First-principles data

Calculations on the reaction Ti(CH3)2Cp2* → Ti(CH3)Cp2* + CH3* on Si-terminated C54-TiSi2(111) precovered with 17.6 Ti per nm² (periodic surface cell of 1.82 square nanometres) with r2SCAN+rVV10//rev-vdW-DF2 (remark: the same calculation in rev-vdW-DF2 missed its lab check on clean surfaces' barriers; the program warned about an electronic state; a lower path, on which other bonds change too, may exist; only an estimate, as no saddle converged; it binds differently on the clean surface) yield an energy of the transition state less that on the clean surface, both relative to the gas of -1.98 eV.

With r2SCAN, we obtain for a Ga atom (bonded to 4 O; 3.68 Å from the defect) at interstitial H (charge -1; as H on metal; nearest metals In at 1.8 Å, In at 1.9 Å, Zn at 2.7 Å, Zn at 3.0 Å and In at 3.2 Å) in a-In–Ga–Zn–O with cation ratio In:Ga:Zn = 2:1:1 (remark: such values missed their lab check; a learned potential made the glass; usually not the lowest form at this charge; the sign means little, as η is near 1) a quadrupole coupling C_Q of ⁷¹Ga of -13.0 MHz and a field-gradient asymmetry η of 0.99.

Calculations on CF2* → CF* + F* on Ir(100) with rev-vdW-DF2 (remark: not checked against measurements) yield a reaction energy (each species adsorbed separately) of -0.64 eV.

Calculations on adsorbed SiH3 on a CoSi(100) surface terminated by cobalt and silicon and already carrying 2.6 acetylacetonate ligands per square nanometer (1.56 nm² cell, acac: acetylacetonate) with r2SCAN+rVV10//rev-vdW-DF2 (remark: the same calculation in rev-vdW-DF2 missed its lab check on clean surfaces; the slab's lower magnetic state isn't used; the clean surface's cell may differ in width) yield a change in adsorption energy from the clean surface (positive if weaker) of 1.00 eV.

With PBEsol ΔSCF on r2SCAN+rVV10 geometries, we obtain for a C atom (bonded to H and 2 C; one of 2 alike) of intact adsorbed CoCp2 on pristine Co(0001) (adsorbed at an areal density of 1.19/nm²) (remark: not checked against measurements; partly dissociated, with a bond stretched by over 18%; at best metastable, as a reacted form is lower) a core-level C 1s binding-energy shift (relative to C bonded to 4 H in gaseous CH4, after adding the adsorbate-free surface's work function) of -1.64 eV.

Calculations on a regular Hf atom (as a self-trapping site) near the interface of amorphous HfO2 on amorphous InGaZn4O7 (0.6 Å into the amorphous HfO2 from interface 1, at a site bonded to 5 O, Fermi level at the VBM of amorphous InGaZn4O7) with HISS (remark: one site in one model; not checked against measurements) yield a formation energy from the neutral site as built (charge 0) of 0.00 eV.

Calculations on the C–H complex (C_N–H_i) in aluminium nitride (charge +1, Cs symmetry, local vibrational mode: the highest of 2, mainly a stretch of C-H) with PBEsol at r2SCAN's lattice yield a harmonic wavenumber of 2826 cm-1.

Calculations on the etch step F2(g) → F (on a further Si) + F (on the site's neighbour Si and the site's own Si), with the surface's Si-Si (the named bond) parted (the first reaction of F2 near the Si-Si back bond of (*Si)2(*SiF)SiF; biaxially strained by -2%) on fluorine-passivated Si(100)-2×1 surface with one fluorine atom on each dimer atom (lateral cell size: 1.14 nm²) with r2SCAN+rVV10 yield a zero-point correction to the activation barrier (from the adsorbed state) of -0.01 eV, a zero-point correction to the transition-state energy (relative to the separated reactants) of -0.01 eV, a zero-point correction to the adsorption energy before reaction of 0.01 eV and a zero-point correction to the reaction energy (from the separated reactants to the product) of 0.05 eV.

Calculations on the band of the rock of CH2 bonded to C and Si (mixed with the antisymmetric Si-O stretch of O bonded to C and Si; one mode per cell) at the reacting site after the step O-H* + Si(nPr)(OMe)3 → O-Si(nPr)(OMe)2* + MeOH on α-cristobalite SiO2(101) slab bearing 4.9 single silanols (≡Si-OH) per square nanometer of surface (slab model with a cell area of 1.6 nm²) with r2SCAN+rVV10 (remark: such values missed their lab check in r2SCAN+rVV10; the product may have lower forms; less sure, as it couples to atoms that were held) yield a harmonic wavenumber of 711 cm-1.

With r2SCAN + T-matrix and Boltzmann transport, we obtain for a Mn dopant on a Ga site in IGZO [#160] (1 × 10²⁰ neutral defects per cm³, each with 4 unpaired electrons, ordered configuration, averaged over crystal directions) (remark: this method missed its lab check; leaves out scattering by the defect's spin or reorientation; the real, disordered material conducts heat much less well; probably a little high, from the phonon mesh) a reduction of the lattice thermal conductivity at 300 K of 2.8 % and an added thermal resistivity at 300 K of 1.2 m K/kW.

Calculations on the Al–F complex (Al_Si–F_O) in sinoite (disilicon dinitride oxide) (in the q = 0 charge state) with r2SCAN (remark: such values missed their lab check) yield an initial-state N 1s binding-energy shift from the perfect crystal (one atom 2.2 Å from the defect's centre, the lower in value of 2 sorts there) of -0.74 eV, an initial-state N 1s binding-energy shift from the perfect crystal (mean over 2 atoms 2.2 Å from the defect's centre, the higher in value of 2 sorts there) of -0.68 eV, an initial-state Si 2p binding-energy shift from the perfect crystal (one atom 2.5 Å from the defect's centre) of 0.87 eV, an initial-state Si 2p binding-energy shift from the perfect crystal (one atom 3.1 Å from the defect's centre) of -0.23 eV, an initial-state Si 2p binding-energy shift from the perfect crystal (mean over 2 atoms 3.3 Å from the defect's centre) of -0.27 eV and an initial-state N 1s binding-energy shift from the perfect crystal (mean over 2 atoms 3.3 Å from the defect's centre) of 0.45 eV.

With HSE06, we obtain for the vacancy–H complex (V_Al–H_i) in aluminium arsenide (lowest-energy configuration for each charge state) (remark: not checked against measurements) a change in formation energy at a hydrostatic volume change of -1.5% (charge -1, Fermi level at the valence band top) of -30 meV, a change in formation energy at a hydrostatic volume change of +1.5% (charge -1, Fermi level at the valence band top) of 14 meV, a change in formation energy at +2% biaxial strain in the (001) plane in the most favourable orientation (charge -1, Fermi level at the valence band top) of -170 meV, a change in formation energy at -1% strain under uniaxial stress along [110] in the most favourable orientation (charge -1, Fermi level at the valence band top) of -97 meV and a change in formation energy at +1% strain under uniaxial stress along [110] in the most favourable orientation (charge -1, Fermi level at the valence band top) of -52 meV.